- otherwise hydrogen-covered germanium (001)-(2×1) surface, reaction Si2H6(g) → SiH3* + SiH3* (dissociative adsorption; SiH3 goes to the Ge atom and SiH3 to the Si atom) at the two atoms of one dimer (bare Ge and bare Si), 2.56 nm² supercell: rev-vdW-DF2//r²SCAN+rVV10 (remark: r2SCAN+rVV10 missed its lab check on barriers) forward reaction barrier from the adsorbed state 0.75 eV, TS energy vs. separated reactants 0.27 eV, reverse barrier 2.29 eV, overall kinetic barrier (largest cumulative energy climb between any state and a later one) 0.75 eV
- amorphous Si2N2O with 1.7 NH2, 3.4 OH and 3.4 NH per nm², reaction N-H* + GeH4 → N-GeH3* + H2, 1.18 nm² cell: ωB97M-V//r²SCAN+rVV10 (remark: r2SCAN+rVV10 missed its lab check on barriers; its edge-sharing tetrahedra may be unusually reactive; one patch of a glass that a learned potential made; the slab has a lower form) transition-state energy relative to the adsorbed state 1.97 eV, apparent activation energy relative to the separated reactants 1.64 eV
- otherwise H-covered Si(001)-2×1 with rebonded SB steps, reaction GeH4(g) → GeH3* + H* (dissociative adsorption) at the two atoms of the upper terrace's last dimer (bare Si and bare Si), 4.73 nm² cell: rev-vdW-DF2//r²SCAN+rVV10 (remark: r2SCAN+rVV10 missed its lab check on barriers) forward reaction barrier from the adsorbed state 0.26 eV, TS energy vs. separated reactants 0.05 eV, reverse barrier 2.25 eV, overall kinetic barrier (largest cumulative energy climb between any state and a later one) 0.26 eV
- TMS-capped α-cristobalite SiO2(101) (2.4 OTMS/nm², 2.4 OH/nm²), etch step (*O)Si(CH3)3 + HF(g) + NH3(g) → (*O)SiF(CH3)2 + CH4(g) + NH3(g) (HF replacing CH3, with NH3 as the proton's relay), 1.63 nm² supercell: rev-vdW-DF2//r²SCAN+rVV10 (remark: r2SCAN+rVV10 missed its lab check on barriers; a higher saddle may lie on the way) intrinsic barrier from the adsorbed state 2.19 eV, ETS relative to the separated reactants 0.71 eV, reverse barrier from the adsorbed products 3.10 eV
- 4H-SiC(000-1) with all other sites capped by H, reaction BH2* → BH* + H* (decomposition of an adsorbed fragment; the group's H moves to a surface C atom that is two bonds from its site) at two neighbouring top atoms (C-BH2 and bare C), 0.98 nm² supercell: r²SCAN+rVV10 (remark: this method missed its lab check on barriers) forward activation energy 1.12 eV, reverse barrier 1.15 eV
- OH-terminated α-Al2O3(0001) with a bridging-OH coverage of 15.3 per nm², reaction O-H* + Si2Cl6 → O-Si(SiCl3)Cl2* + HCl (first ligand exchange; SiCl3 = trichlorosilyl), 1.37 nm² supercell: RPBE//r²SCAN+rVV10 (remark: r2SCAN+rVV10 missed its lab check on barriers; a more strongly bound state lies off this path) forward reaction barrier from the adsorbed state 0.92 eV, maximum uphill energy along the full pathway through desorption, from any state to any later one 1.49 eV
- clean W(110) surface, reaction W(CO)6 → W(CO)5* + CO*, surface cell area 1.13 nm²: optB88-vdW//r²SCAN+rVV10 (remark: r2SCAN+rVV10 missed its lab check on barriers; a lower path may exist; other bonds change too; the adsorbed molecule has a nearly broken bond) transition-state energy relative to the adsorbed state 0.18 eV
- TiN(100) (clean surface), reaction MoCl5 → MoCl4* + Cl* at a full inhibitor layer of hexafluoroacetylacetone (enol) (bound by Hhfac → C5HO2F6* + ½ H2; 2.8 per nm²), surface cell area 1.78 nm²: optB88-vdW//r²SCAN+rVV10 (remark: not checked against measurements; an unconfirmed saddle; the adsorbed precursor is ionized, so this holds only at about one per cell) transition-state energy relative to the adsorbed state 1.26 eV
- AlN(10-10), with one NH2 on each top Al and one H on each top N, reaction N-H* + N-AlEt2* → (N)2AlEt* + C2H6 (later ligand exchange; following N-H* + AlEt3 → N-AlEt2* + C2H6; the grafted Al is bonded to one N and one NH2 of the surface), 0.93 nm² cell: RPBE//r²SCAN+rVV10 (remark: r2SCAN+rVV10 missed its lab check on barriers; a higher saddle may lie on the way; a lower path may exist) forward activation energy 1.33 eV, reverse barrier from the adsorbed products 1.27 eV
- clean Cu(111) surface, reaction RuCpEt(CO)2 → C9H9O2Ru* + H* (by C-H scission; RuCpEt(CO)2 = dicarbonyl(cyclopentadienyl)(ethyl)ruthenium), surface cell area 0.88 nm²: rev-vdW-DF2//r²SCAN+rVV10 (remark: r2SCAN+rVV10 missed its lab check on barriers; a lower path may exist) transition-state energy relative to the adsorbed state 1.48 eV, apparent activation energy relative to the separated reactants 0.85 eV
- clean Mo(110) surface, reaction C2H5S* → C2H4 + SH* at a full inhibitor layer of diethyl sulfide (bound by Et2S → C2H5S* + C2H5*; 2.6 per nm²), surface cell area 1.54 nm²: RPBE//r²SCAN+rVV10 (remark: r2SCAN+rVV10 missed its lab check on layers' densities and losses; a higher saddle may lie on the way; the reference surface relaxed to a lower form; the saddle may be that of another motion) barrier height 1.22 eV
- Zn2SiO4 in the amorphous state, reaction Zn-O + H2O → Zn-OH + H-O of one molecule with one Zn-O bond, one typical site: 1.9 Å bond, attacked Zn with 4 O neighbors, leaving O with 1 Si and 2 Zn neighbors, angles to the bond 113° and 119°: PBE0-D3(BJ) on r²SCAN+rVV10 geometries (remark: barely checked against measurements; a learned potential made the glass; other bonds change too; probably about 0.2 eV too low, to judge by coupled cluster on molecules; the search is unsure in glasses with a metal; includes the molecule's move from another atom, where it may react more easily; the attacked bond doesn't fully break; a higher saddle may lie on the way) barrier height from the molecule's lowest-energy configuration adjacent to the bond 1.31 eV
- otherwise clean Si0.75Ge0.25(001)-2×1 with its in-plane lattice constant fixed to that of Si (strain −1.0%), reaction H* + H* → H2(g) (recombinative desorption) at the two atoms of one dimer (Si-H and Ge-H), 2.36 nm² supercell: RPBE//r²SCAN+rVV10 (remark: r2SCAN+rVV10 missed its lab check on barriers; a higher saddle may lie on the way; one random arrangement of the alloy; other bonds change too; the surface rearranged as it relaxed) forward activation energy 1.81 eV, reverse barrier from the adsorbed products 0.67 eV
- biaxially strained (−3.0%) clean Si(001)-(2×1), reaction P (adatom) + Si (top layer) → P (top layer) + Si (adatom) (an adatom's exchange into the top layer), 2.22 nm² supercell: HSE06-D3(BJ)//r²SCAN+rVV10 (remark: not checked against measurements) forward activation energy 1.07 eV, reverse barrier 0.64 eV
- adsorbate-free bixbyite In2O3(111), etch step CH3F(g) → CH3 (on 1 O) + F (on 2 In) (CH3F breaking its C-F bond), cell area 1.78 nm²: r²SCAN+rVV10 (remark: not checked against measurements) ΔE‡ relative to the adsorbed reactants 1.66 eV, ETS (relative to separated reactants) 0.98 eV, reverse barrier 3.18 eV
- amorphous WO3 with 4.1 OH per nm² (a model of tungsten's native oxide), carrying the product of O-H* + Ru(EtCp)2 → O-Ru(EtCp)* + EtCpH, reaction Ru(EtCp)* + H2 → RuH(EtCp)* + H* (with that H on an atom that held the fragment), surface cell area 1.46 nm²: rev-vdW-DF2//r²SCAN+rVV10 (remark: not checked against measurements; may be too low, as electrons probably enter the slab's coarsely sampled conduction band; one patch of a glass that a learned potential made) transition-state energy relative to the adsorbed state 1.22 eV, apparent activation energy relative to the separated reactants 0.87 eV, ΔEr for forming the adsorbed products from the non-interacting reactants 0.36 eV
- β-Si3N4(0001) with 6.0 OH and 6.0 NH per nm², carrying the product of O-H* + Ru(tmm)(CO)3 → O-Ru(CO)3(tmm·H)*, reaction Ru(CO)3(tmm·H)* + H2 → RuH(CO)3(tmm·H)* + H* (with that H on an atom that held the fragment), surface cell area 1.50 nm²: ωB97M-V//r²SCAN+rVV10 (remark: not checked against measurements; the slab has a lower form) transition-state energy relative to the adsorbed state 1.00 eV, apparent activation energy relative to the separated reactants 0.91 eV, ΔEr for forming the adsorbed products from the non-interacting reactants 0.06 eV
- CaMgSi2O6 in the amorphous state, reaction Si-O + H2O → Si-OH + H-O of one molecule with one Si-O bond, local geometry of one site picked for a low-energy final state: 1.91 Å bond from the attacked Si (5 O ligands) to the leaving O (bound to 2 Si and 1 Mg, angles to the bond 93° and 138°): r²SCAN on r²SCAN+rVV10 geometries (remark: barely checked against measurements; a learned potential made the glass; other bonds change too; probably about 0.2 eV too low, to judge by coupled cluster on molecules; the search is unsure in glasses with a metal; the highest of 2 saddles; includes the molecule's move from another atom, where it may react more easily) barrier height from the molecule's lowest-energy configuration adjacent to the bond 1.01 eV
- Cl-covered NiAl(110) (4.3 Cl/nm² on the terrace), etch step *NiCl + *Cl → NiCl2(g) (the Ni is an adatom, and takes Cl from the terrace), 0.92 nm² supercell: RPBE//r²SCAN+rVV10 (remark: not checked against measurements; its electronic state is in doubt) Ea from the initial state of the path 0.27 eV
- bare monoclinic HfO2(-111), ligand transfer O* + NbCl5 → O-NbCl4* + Cl*, which hands Cl to a top Hf atom (originally bonded to 6 O), 1.31 nm² cell: HSE06-D3(BJ)//r²SCAN+rVV10 (remark: not checked against measurements; a higher saddle may lie on the way) intrinsic barrier from the adsorbed state 0.36 eV, ETS relative to the separated reactants -3.35 eV, reverse barrier 0.69 eV
- a-Ta2O5 slab with 4.7 surface OH per nm², reaction O-H* + MoO2Cl2 → O-MoOCl2(OH)*, surface cell area 1.27 nm²: HSE06-D3(BJ)//r²SCAN+rVV10 (remark: r2SCAN+rVV10 missed its lab check on barriers; a lower path may exist; a proton moves first, over the path's highest saddle; includes a surface proton's move; one patch of a glass that a learned potential made; other bonds change too; the slab has a lower form) transition-state energy relative to the adsorbed state 0.19 eV
- clean Co(0001) surface, reaction Hf(NO3)4 → HfN4O12* (with its ring open), surface cell area 0.84 nm²: RPBE//r²SCAN+rVV10 (remark: r2SCAN+rVV10 missed its lab check on barriers; a lower path may exist; a lower, reacted state exists) transition-state energy relative to the adsorbed state 0.04 eV
- otherwise hydrogen-covered silicon (001)-(2×1) surface, reaction SiHCl3(g) → SiHCl2* + Cl* (dissociative adsorption; SiHCl2 goes to the As atom and Cl to the Si atom) at the two atoms of one dimer (bare Si and bare As), 2.36 nm² supercell: RPBE//r²SCAN+rVV10 (remark: r2SCAN+rVV10 missed its lab check on barriers) forward reaction barrier from the adsorbed state 1.17 eV, TS energy vs. separated reactants 1.40 eV, reverse barrier 0.91 eV, overall kinetic barrier (largest cumulative energy climb between any state and a later one) 1.40 eV
- hydrogenated amorphous SiCN with 39 atomic percent hydrogen (simulated as Si36N22C28H54), reaction Si-N + H2S → Si-SH + H-N of one molecule with one Si-N bond, averaged over 3 representative bonds: rev-vdW-DF2 on r²SCAN+rVV10 geometries (remark: barely checked against measurements; the glass is a bond-switching model; probably about 0.2 eV too low, to judge by coupled cluster on molecules; many such bonds gave no path; at some sites the attacked bond doesn't fully break) barrier height from the molecule's lowest-energy configuration adjacent to the bond 1.67 eV
- hydroxylated hexagonal La2O3(0001), with 10.0 OH per nm², reaction O-H* + AlMe2Cl → O-AlMeCl* + CH4 (first ligand exchange), 1.20 nm² cell: r²SCAN+rVV10 (remark: this method missed its lab check on barriers; a higher saddle may lie on the way; a lower path may exist) forward reaction barrier from the adsorbed state 0.91 eV, TS energy vs. separated reactants -1.91 eV, reverse barrier from the adsorbed products 2.02 eV
- hydrogen-passivated germanium (001) surface with 2×1 periodicity, reaction SiCl2(g) + H* → SiHCl2* (insertion in a surface bond) at a surface Sn atom next to Ge, 2.56 nm² supercell: rev-vdW-DF2//r²SCAN+rVV10 (remark: not checked against measurements) forward reaction barrier from the adsorbed state 0.54 eV, TS energy vs. separated reactants -0.18 eV, reverse barrier 1.72 eV
- clean Pt(111) surface, reaction Ru(dmbd)(CO)3 → Ru(dmbd)(CO)2* + CO* (Ru(dmbd)(CO)3 = tricarbonyl(2,3-dimethylbutadiene)ruthenium), surface cell area 1.07 nm²: r²SCAN+rVV10 (remark: this method missed its lab check on barriers; its electronic state is in doubt; the adsorbed molecule has a nearly broken bond) transition-state energy relative to the adsorbed state 0.11 eV
- hydroxylated (010) surface of β-Ga2O3 with terminal and bridging OH densities of 5.8 and 5.8 nm⁻², respectively, reaction O-H* + O-Sn(NMe2)3* → (O)2Sn(NMe2)2* + HNMe2 (later ligand exchange; following O-H* + Sn(NMe2)4 → O-Sn(NMe2)3* + HNMe2; the grafted Sn is bonded to one O and one OH of the surface), 1.37 nm² supercell: HSE06-D3(BJ)//r²SCAN+rVV10 (remark: r2SCAN+rVV10 missed its lab check on barriers; a higher saddle may lie on the way) activation barrier relative to the start of the reaction pathway 0.26 eV, reverse barrier from the adsorbed products 0.40 eV, maximum uphill energy along the full pathway through desorption, from any state to any later one 1.52 eV
- clean Si0.75Ge0.25(001)-(2×1) with ain-plane = a_Si (ε = −1.0%), reaction C (adatom) + Si (top layer) → C (top layer) + Si (adatom) (an adatom's exchange into the top layer), 2.36 nm² supercell: RPBE//r²SCAN+rVV10 (remark: not checked against measurements; one random arrangement of the alloy) forward activation energy 0.92 eV, reverse barrier 1.15 eV
- clean RuAl(110) slab, etch step CHF3(g) → CHF2 (on 2 Ru) + F (on 1 Al and 1 Ru) (CHF3 breaking its C-F bond), 1.00 nm² supercell: rev-vdW-DF2//r²SCAN+rVV10 (remark: not checked against measurements; a lower path may exist; its electronic state is in doubt; r2SCAN+rVV10's magnetism here may be an artefact) intrinsic barrier from the adsorbed state 1.23 eV, ETS relative to the separated reactants 1.05 eV, reverse barrier 2.06 eV, overall barrier height, max(Ej − Ei) for state j after state i 1.23 eV
- unpassivated Ge(100) p(2×2) surface with buckled dimers, reaction MoO2Cl* → MoO2* + Cl* (further dissociation; following MoO2Cl2 → MoO2Cl* + Cl*; the grafted Mo is bonded to three Ge of the surface), 1.28 nm² supercell: HSE06-D3(BJ)//r²SCAN+rVV10 (remark: not checked against measurements; a lower path may exist) forward activation energy 1.17 eV, reverse barrier 0.84 eV
- GaAs(110), with one OH on each top Ga and one H on each top As, etch step *Ga + *OH + HI(g) → *Ga-I + H2O(g) (HI turning OH into H2O), 1.35 nm² cell: ωB97M-V//r²SCAN+rVV10 (remark: not checked against measurements; a higher saddle may lie on the way; the saddle covers only a later part of the step; the surface is metastable, as it has a lower form) Ea from the initial state of the path 0.03 eV, ETS relative to the separated reactants -0.91 eV, effective activation energy Ea,eff (largest uphill climb from any state to a later one, desorption included) 0.52 eV